Calculations on a neutral Si vacancy (6-fold site) in TiReSi (P-62m) (27-atom cell, from the pure elements) with AM05 (remark: doubtful: it includes the strain energy of another functional's geometry) yield a formation energy of 4.88 eV.